Within a learned potential, amorphous Ga<sub>8</sub>As<sub>37</sub>Te<sub>55</sub> is found to have a mass density ρ<sub>m</sub> of 5.302 g/cc, a number density n of 30.855 atoms/nm³ and a MCN of 2.675. Within r²SCAN+rVV10, amorphous (SiO<sub>2</sub>)<sub>0.519</sub>(Al<sub>2</sub>O<sub>3</sub>)<sub>0.252</sub>(La<sub>2</sub>O<sub>3</sub>)<sub>0.23</sub> (remark: a learned potential made the glass) is found to have a material density of 4.113 g/cc, a Young's modulus (Y) of 90.443 GPa, a mean cation coordination number of 5.108, a bond length averaged over all bonds of 2.065 Å and a formation energy per atom of -3.334 eV/atom. Within r2SCAN, amorphous Co<sub>65</sub>Hf<sub>18</sub>Nb<sub>10</sub>Ta<sub>7</sub> (remark: a learned potential made the glass) is found to have a material density of 11.2 g/cc. Within r²SCAN+rVV10, amorphous (SiO<sub>2</sub>)<sub>0.442</sub>(HfO<sub>2</sub>)<sub>0.395</sub>(Al<sub>2</sub>O<sub>3</sub>)<sub>0.163</sub> (remark: a learned potential made the glass) is found to have a material density of 4.829 g/cc, a Young's modulus (Y) of 100.607 GPa, a mean cation coordination number of 4.831, a bond length averaged over all bonds of 1.875 Å and a formation energy per atom of -3.253 eV/atom.